Sc7MoN8 (#123), dopants far apart; MACE-MPA-0 (machine-learned potential); pair interaction energy E_int (negative values indicate attraction): 0.312 eV
Mg2Ac4Ni2O11N (#6), dopants far apart; PET-OMat-S (machine-learned potential); pair interaction energy E_int (negative values indicate attraction): 0.030 eV
Sc9Hf6As2N10 (#8), dopants far apart; MACE-MPA-0 (machine-learned potential); pair interaction energy E_int (negative values indicate attraction): -0.661 eV
Nb9Bi2S16 (#12), dopants far apart; SevenNet-0 (machine-learned potential) (remark: doubtful: it includes the strain energy of another functional's geometry); pair interaction energy E_int (negative values indicate attraction): -0.192 eV
LaTi7Ni4 (#119), intermediate defect pair; optPBE-vdW (remark: doubtful: it includes the strain energy of another functional's geometry); pair interaction energy E_int (negative values indicate attraction): -0.225 eV
Sb12P2Se14Te7 (P1), middle pair; HSE06+D3(BJ) (remark: doubtful: it includes the strain energy of another functional's geometry); pair interaction energy E_int (negative values indicate attraction): 0.027 eV
Al16P10SiAs5 (Cc), far pair; PET-OMat-S+D3(BJ) (machine-learned potential); pair interaction energy E_int (negative values indicate attraction): 0.199 eV
Au8CdCu5Zn2 (P-1), middle pair; SOGGA11 (remark: doubtful: it includes the strain energy of another functional's geometry); pair interaction energy E_int (negative values indicate attraction): -0.115 eV